{"formula": "hexagonal La₂O₃", "sg": "No. 164", "case": "Y–H defect pair (Y_La–Hᵢ), charge 0, spin 1/2, about Cs symmetry, nucleus: La with 7 O at 2.35 to 2.74 Å, 4.81 Å from the atom with the most spin, mean of 2 alike", "xc": "HSE", "remark": "this charge is never the stable one; the isotropic part lacks core polarization", "isotropic HFCC for lanthanum-139 [MHz]": 22.0, "anisotropic ¹³⁹La hyperfine coupling constant b (A∥ = a + 2b) [MHz]": 3.59}
{"formula": "pristine ruthenium (0001) substrate", "case": "surface Ru atom (bonded to 9 Ru, and to C and Ru of the adsorbate; 0.1 Å above the adsorbate-free surface's top heavy atom) beside intact adsorbed RuCp2, coverage 0.99 per nm²", "xc": "r2SCAN+rVV10", "remark": "partly dissociated, with a bond stretched by over 18%", "length of the shortest ruthenium–ruthenium bond [Å]": 2.65, "max. Ru-Ru bond distance [Å]": 2.76, "Ru–C(ads) bond length [Å]": 2.14, "Ru–Ru bond length to the adsorbate [Å]": 2.62}
{"formula": "reactant-side complex (gas-phase ligand exchange, WBr₅ + SiH(CH₃)₃ → WHBr₄ + SiBr(CH₃)₃)", "case": "doublet", "xc": "ωB97X-D3(BJ)", "entropy relative to the separated reactants at 298 K and 1 bar [J/(mol K)]": -167.7, "net Hirshfeld charge on the first reactant moiety [e]": -0.14, "net spin population on the first reactant fragment": 1.00}
{"formula": "AlN", "case": "C–vacancy defect pair (C_N–V_Al), net spin 1 μB at charge +1 and 0 μB at charge 0, in a metastable form at charge +1", "xc": "r²SCAN", "remark": "it has rearranged away from the named sites; one charge is never the lowest (negative U); the same atoms are lower as another defect; such energies were too low in their lab check", "vertical optical emission energy, conduction band to defect, charge +1 before capture [eV]": 2.45, "E_opt (vertical), electron photoionization to the conduction band from charge 0 [eV]": 4.11, "vertical photoluminescence energy for hole capture at charge 0 [eV]": 0.80, "vertical photoionization energy for hole emission from charge state +1 [eV]": 2.46}
{"formula": "SrTiO₃(001) (tetragonal phase, TiO₂ termination, no adsorbates)", "case": "etch step CHF3(g) → CHF2 (on 1 O and 1 Ti) + F (on 1 Ti) (CHF3 breaking its C-F bond), 1.21 nm² cell", "xc": "transition-state theory on RPBE//r2SCAN+rVV10", "remark": "not checked against measurements", "log10(rate/s⁻¹) per free site, from the gas at 1 Torr and 25 °C": -26.4, "log10(rate/s⁻¹) per free site, from the gas at 1 Torr and 250 °C": -14.5, "log10(rate/s⁻¹) per free site, from the gas at 1 Torr and 600 °C": -8.0}
{"formula": "the aqueous oxidation of the Ge-Ge bond of GeH-Ge at a corner of a ten-atom cage cut from germanium and capped with H, as on a (111) face (a cluster model of germanium) by H2O2", "case": "3 further explicit waters, etchant at 1 mol/L, one-step oxidation", "xc": "LC-ωPBE-D3(BJ)/SMD//B3LYP-D4", "remark": "this method missed its lab check; B3LYP-D4 and ωB97M-V disagree, so the saddle may be misplaced; ωB97M-V's barriers for Ge and SiGe are far above those from measured etch rates", "effective activation Gibbs energy at 25 °C (maximum rise above the lowest preceding minimum, reactants included) [kJ/mol]": 207.0, "log10(k_Eyring/s⁻¹) per bond at 25 °C with 1 mol/L etchant": -23.5}
{"formula": "5-layer stack of InSe in AbbA CaaC AbbA BccB CaaC stacking", "case": "sites lettered from the bottom, anions in capitals", "xc": "r2SCAN+rVV10", "remark": "not checked against measurements", "calculated VBM–CBM gap [eV]": 1.10}
{"formula": "Si–O bond-breaking reaction of SiF₃-OSiH₃ (SiO₂ cluster model) in water with NH₂OH as the O-nucleophile", "case": "3 further explicit waters, etchant at 1 mol/L, an alternative to the lowest path found, associative path", "xc": "PBE0-D3(BJ)/SMD//B3LYP-D4", "remark": "this method missed its lab check", "effective activation Gibbs energy at 25 °C (maximum rise above the lowest preceding minimum, reactants included) [kJ/mol]": 52.0}
{"formula": "a-InZnO (In:Zn = 2:1)", "case": "O atom (neighbours Zn at 1.94 Å (which has 4 O), In at 2.09 Å (6 O), In at 2.27 Å (6 O), In at 2.30 Å (6 O)), defect-free, quenched sample 3, 1 eV broadening, energy scale calibrated to ZnO's measured peak", "xc": "LAK with a full core hole on r2SCAN geometries", "remark": "such values missed their lab check; a learned potential made the glass", "O K-edge absorption onset at a cross section of 0.25 Mb [eV]": 531.58, "spectral centroid E_c of the oxygen K-edge absorption in the range 528 to 548 eV [eV]": 538.26, "location of the 1st of 4 maxima in the O K-edge absorption cross-section [eV]": 533.3, "hν at the 2nd of 4 O K-edge absorption maxima [eV]": 536.0, "energy position of peak 3 of 4 in the O K-edge absorption spectrum [eV]": 541.1, "photon energy of the 4th of 4 absorption maxima at the oxygen K edge [eV]": 545.1}
{"formula": "gas-phase dissociative electron attachment e⁻ + TeH(NHtBu) → Te(NHtBu)⁻ + H", "xc": "PBE0-D3(BJ)//ωB97X-D3(BJ)", "remark": "not checked against measurements", "thermochemical threshold at 0 K [eV]": 0.95}
{"formula": "CoH(PF₃)₄(ads) on (Co,Si)-terminated CoSi(100) with N(CH₃)₂(ads) already present at 2.6 nm⁻²", "case": "1.56 nm² cell", "xc": "rev-vdW-DF2", "remark": "this method missed its lab check on clean surfaces; it may split as it lands", "surface binding energy of the adsorbate, E_b (negative if bound) [eV]": -0.50, "change in adsorption energy relative to the clean surface (positive = weaker binding) [eV]": 0.21}
{"formula": "gaseous SiMe2(OtBu)", "case": "name: (tert-butoxo)dimethylsilicon", "xc": "G0W0@ωB97X-D3(BJ)//ωB97X-D3(BJ)", "remark": "not checked against measurements", "IE of occupied level 7, numbered from the top with degenerate levels merged [eV]": 12.7, "IE of occupied level 8, numbered from the top with degenerate levels merged [eV]": 13.0, "IE of occupied level 9, numbered from the top with degenerate levels merged [eV]": 13.2, "IE of occupied level 10, numbered from the top with degenerate levels merged [eV]": 13.8, "IE of occupied level 11, numbered from the top with degenerate levels merged [eV]": 14.1, "IE of occupied level 12, numbered from the top with degenerate levels merged [eV]": 14.5}
{"formula": "HfSiO₄", "sg": "No. 141", "case": "Co replacing Hf (Co_Hf), charge -3, spin 1, about C2v symmetry, nucleus: O with 1 Si at 1.63 Å and 2 Hf at 2.05 to 2.38 Å, 4.57 Å from the atom with the most spin, mean of 2 alike", "xc": "r2SCAN on HSE06 geometries", "remark": "in a test radical the isotropic part was over 25% off the all-electron value", "isotropic ¹⁷O HFCC [MHz]": -1.68, "anisotropic ¹⁷O hyperfine coupling constant b (A∥ = a + 2b) [MHz]": -0.20}
{"formula": "Pd2Si", "sg": "P-62m", "case": "Fe2P-type structure, in tension along [10-10], other stresses relaxed", "xc": "r²SCAN", "remark": "past the first instability in r2SCAN", "lateral strain ε_lat parallel to [1̄21̄0] at 50% axial extension [%]": -3.1, "lateral strain ε_lat parallel to [1̄21̄0] at 52.5% axial extension [%]": -2.7, "lateral strain ε_lat parallel to [1̄21̄0] at 55% axial extension [%]": -2.1}
{"formula": "theta-Al₂O₃", "sg": "No. 12", "case": "Si–vacancy defect pair (Si_Al–V_O), charge +1, at a 3-fold site of O, C1 symmetry", "xc": "RPBE at r2SCAN's lattice", "⟨d(Si–O)⟩ over 3 O neighbors of the defect Si [Å]": 1.708}
{"formula": "gaseous Mo(C2Me2)(CO)4", "case": "name: (2-butyne)tetracarbonylmolybdenum", "xc": "G0W0@ωB97X-D3(BJ)//ωB97X-D3(BJ)", "remark": "not checked against measurements", "IE of occupied level 13, numbered from the top with degenerate levels merged [eV]": 15.8, "IE of occupied level 14, numbered from the top with degenerate levels merged [eV]": 16.2, "IE of occupied level 15, numbered from the top with degenerate levels merged [eV]": 16.6, "IE of occupied level 16, numbered from the top with degenerate levels merged [eV]": 18.3, "IE of occupied level 17, numbered from the top with degenerate levels merged [eV]": 18.8, "IE of occupied level 18, numbered from the top with degenerate levels merged [eV]": 19.0}
{"formula": "GeSe₂ with an amorphous structure", "case": "reaction Se-Se + H2S → Se-SH + H-Se of one molecule with one Se-Se bond, at one 2.36 Å bond picked as typical, with the attacked Se bonded to 1 Ge and 1 Se, and the leaving Se to 1 Se and 1 Ge at an angle of 101° to the bond", "xc": "transition-state theory on r2SCAN+rVV10", "remark": "not checked against measurements; a learned potential made the glass; other bonds change too; may be several orders of magnitude too high; the highest of 2 saddles; a higher saddle may lie on the way; no tunnelling or back reaction", "log10 rate coefficient (s⁻¹, molecule already at the bond, 25 °C)": -17.4, "log10 per-bond rate (s⁻¹, equilibrated with 1 bar of gas, 25 °C)": -20.0}
{"formula": "MgAl₂O₄ with an amorphous structure", "case": "reaction Al-O + HF → Al-F + H-O of one molecule with one Al-O bond, at one 1.76 Å bond picked for a low transition state, with the attacked Al bonded to 4 O, and the leaving O to 2 Al and 1 Mg at angles of 109° and 151° to the bond", "xc": "r2SCAN+rVV10", "remark": "not checked against measurements; a learned potential made the glass; other bonds change too; the search is unsure in glasses with a metal", "energy of the pre-reaction complex relative to the gas-phase molecule and the bare glass [eV]": -0.62}
{"formula": "an O vacancy with added 2 F near the interface of amorphous La2O3 on amorphous HfO2", "case": "0.5 Å into the amorphous HfO2 from interface 1", "xc": "HISS", "remark": "one site in one model; shallow levels aren't counted; includes a wider rearrangement of the stack; its depth differs with its charge", "equilibrium trap charge state with E_F at E_v of a-La₂O₃ [e]": 4, "stable charge q with the Fermi energy at the amorphous La₂O₃ conduction-band edge [e]": 0.00}
{"formula": "aqueous cleavage of the Si-O bond of SiF-O at a corner of the cube Si8O12, whose other corners bear H (a cluster model of SiO2) by OH⁻", "case": "3 further explicit waters, etchant at 1 mol/L, associative path", "xc": "r2SCAN-D4/SMD//B3LYP-D4", "remark": "this method missed its lab check; the change with temperature is unreliable", "log10(k_Eyring/s⁻¹) per bond at 80 °C with 1 mol/L etchant": 3.9}
{"formula": "a-InZnO (In:Zn = 5:1)", "case": "O atom (of a hydroxyl; neighbours Zn at 2.06 Å (which has 4 O), In at 2.23 Å (6 O), In at 2.28 Å (5 O); H at 0.982 Å; 0.98 Å from the defect) at interstitial H (charge +1; as a hydroxyl; nearest metals In at 2.4 Å, Zn at 2.5 Å, In at 2.6 Å, Zn at 2.9 Å and In at 3.2 Å), 1 eV broadening, energy scale calibrated to ZnO's measured peak", "xc": "r2SCAN with a full core hole", "remark": "not checked against measurements; a learned potential made the glass", "oxygen K-edge photoabsorption cross section at peak 1 of 2 [Mb]": 1.20, "O K-edge XAS peak cross-section (peak 2 of 2) [Mb]": 0.46}
{"formula": "bare Pt(111)", "case": "O atom (bonded to H and C) of intact adsorbed HCOOH, coverage 0.94 per nm²", "xc": "r2SCAN on r2SCAN+rVV10 geometries", "Q_Bader of O (ground state) [e]": -1.21, "Q_Bader of O (final state, incl. core-hole charge) [e]": -0.77, "core-hole-induced increase in the adsorbate's Bader electron count (overestimates CT)": 0.53}
{"formula": "beta-Si₃N₄", "sg": "No. 176", "case": "Mg–P defect pair (Mg_Si–P_Si), charge +1, spin 1, about C1 symmetry, nucleus: Si with 4 N at 1.72 to 1.74 Å, 3.54 Å from the atom with the most spin", "xc": "r2SCAN on HSE06 geometries", "remark": "the isotropic part lacks core polarization", "isotropic part of the ²⁹Si hyperfine tensor [MHz]": 13.3, "anisotropic HF interaction constant b for ²⁹Si (defined by A∥ = a + 2b) [MHz]": 0.12}
{"formula": "BAs:C (F-43m, [C] = 2.3×10²¹ cm⁻³, 6.25% of the B sublattice)", "case": "periodic array of neutral dopants, at the undoped r2SCAN lattice, no spin-orbit coupling", "xc": "HSE06 on r2SCAN geometries", "remark": "not checked against measurements", "ratio of free-electron concentration to dopant concentration": 1, "calculated forbidden energy gap of the dopant-free host [eV]": 1.825}
{"formula": "(101) surface of α-cristobalite SiO₂ with a single-silanol density of 4.9 nm⁻²", "case": "etch step (*O)SnF3 + H2O(g) → *OH + SnF3(OH)(g) (H2O breaking the last Sn-O back bond; once the site has reacted with 2 HF; Sn in place of the reacting Si atom; the site also has a dative bond to *OH), 1.63 nm² cell", "xc": "RPBE//r2SCAN+rVV10", "remark": "not checked against measurements; a better way to the gas may need less; other bonds change too", "desorption energy of the gas-phase product [eV]": 0.65}
{"formula": "a-GaZnO (Ga:Zn = 2:1)", "case": "O atom (bonded to 3 Ga; 3.37 Å from the defect) at interstitial H (charge -1; as a hydroxyl; nearest metals Ga at 2.4 Å, Zn at 2.7 Å, Ga at 2.7 Å, Ga at 3.0 Å and Zn at 3.1 Å)", "xc": "r²SCAN", "remark": "such values missed their lab check; a learned potential made the glass; metals trap two of the electrons", "¹⁷O NMR quadrupolar coupling parameter C_Q [MHz]": 5.70, "quadrupolar asymmetry": 0.27}
{"formula": "near-interface regular Al–O bond, a-Al₂O₃ on a-SiO₂", "case": "0.1 Å into the amorphous Al2O3 from interface 2, total charge 0, reaction: Al-O + H2 → Al-H + H-O", "xc": "RPBE", "remark": "one path at one site in one model; the bonds that change differ from those named; more than one step, with one saddle converged; not checked against measurements", "E_TS − E_IS [eV]": 1.55, "E_a,rev [eV]": 0.96}
{"formula": "AlEt3 adsorbed on bare Al(111)", "case": "coverage 0.91 per nm², intact", "xc": "vdW-DF2", "remark": "the same calculation in r2SCAN+rVV10 missed its lab check; counts from the monomer, though the vapour can be largely dimers", "adsorption energy, negative when adsorption is favourable [eV]": -0.65}
{"formula": "(101̄0) surface of fluorinated wurtzite-type ZnO, 11.9 F atoms/nm²", "case": "ligand transfer F* + BCl3 → Cl* + BFCl2, which hands Cl to a top Zn atom (originally bonded to 4 F and 1 O), 1.34 nm² cell", "xc": "HSE06-D3(BJ)//r2SCAN+rVV10", "remark": "not checked against measurements; the surface is metastable, as it has a lower form", "energy of the most strongly bound state found relative to the separated reactants [eV]": -2.07, "ΔE_rxn from the most strongly bound state found to the separated products [eV]": 0.89}
{"formula": "•Si≡Si3 defect near the HfO₂/Si(001) interface", "case": "0.7 Å into the Si from interface 2, the lower (001) face of Si against HfO2, total charge 0, reaction: Si-H + HF → Si-F + H2", "xc": "r2SCAN+rVV10", "remark": "one path at one site in one model; not checked against measurements", "IS energy vs. isolated neutral passivated site + HF(g) [eV]": -0.77, "ΔE_TS relative to a lone neutral passivated DB and HF gas [eV]": 0.79, "relative energy of the final state (zero = neutral passivated site alone + HF gas) [eV]": -1.52, "E(separated products) − E(separated reactants) [eV]": -1.43}
{"formula": "single Si atom on free-standing single-layer 1H-WS₂ with a monovacancy in the upper S plane", "xc": "rev-vdW-DF2 on r2SCAN+rVV10 geometries", "remark": "r2SCAN+rVV10 missed the one such barrier measured; bonds of the sheet break open; partly strain, at r2SCAN+rVV10's lattice constant", "E_TS for permeation (relative to the free atom) [eV]": 0.67, "ΔE_TS (permeation, pristine-sheet adatom reference) [eV]": 2.03}
{"formula": "cubic Y₂O₃", "case": "Si–vacancy defect pair (Si_Y–V_O), charge +3, C1 symmetry, local vibrational mode: the 4th highest of 4, mainly a stretch of O-Si", "xc": "r²SCAN", "remark": "its lab check passed, but had no case like this", "²⁸Si→³⁰Si isotope shift of the harmonic frequency for the defect's Si atom [cm^-1]": -4.2, "harmonic wavenumber shift Δν for ¹⁸O-for-¹⁶O substitution at one oxygen atom 1.68 Å from the defect's silicon [cm^-1]": -20.0}